diffusion of the pair of substitutional Ni and a vacancy on Cu sites along the (112)[1-10] symmetric tilt grain boundary in θ-CuAl2; RPBE (remark: not checked against measurements); segregation energy from the same defect in bulk CuAl2 (negative if bound) -0.90 eV